1. diamond cubic Si, Al-C pair ($\mathrm{Al_{Si}}$–$\mathrm{C_{i}}$), net spin 0 μB at charge +1 and 1 μB at charge 0, in a metastable form at charge +1: HSE06 (remark: the same atoms are lower as another defect; one charge would lose its carrier to a band; from an extrapolated curve; such barriers missed their lab check, and real ones can be far lower) classical electron capture barrier at charge +1 from the configuration coordinate diagram 2.12 eV
2. amorphous In-Zn-O with In:Zn = 2:1, In atom (with a share of the trapped electrons; neighbours O at 2.11, 2.21, 2.27 and 2.52 Å; nearest metal In at 2.86 Å; 1.65 Å from the defect) at an O vacancy (charge 0; the missing O was bonded to 3 In and 1 Zn; nearest metals In at 1.6 Å, Zn at 1.8 Å, In at 2.0 Å, In at 2.9 Å and In at 3.7 Å): r²SCAN ΔSCF (remark: not checked against measurements; a learned potential made the glass; includes a lasting rearrangement of the glass) ΔBE(In 3d) relative to the In mean in the defect-free film -0.06 eV
3. transfer of one hydrogen atom from Ni(CH$_2$CHCH$_2$)$_2$* to the surface, leaving Ni(CH$_2$CHCH$_2$)(CH$_2$CHCH)*, on NiAl(110) (Al/Ni-terminated, 2.1 preadsorbed CH$_2$CHCH$_2$/nm²), 0.94 nm² cell: optB88-vdW//rev-vdW-DF2 (remark: the same calculation in rev-vdW-DF2 missed its lab check on clean surfaces' barriers; it binds differently on the clean surface) transition-state energy relative to that on the clean surface, both referenced to the gas phase 0.05 eV
4. gas-phase dissociative ionization e⁻ + FeCpH(CO) → FeCpH + CO⁺ + 2 e⁻: CCSD(T)//ωB97X-D3(BJ) (remark: not checked against measurements; some of this molecule's thresholds have a large triples correction) thermodynamic threshold (T = 0 K) 15.00 eV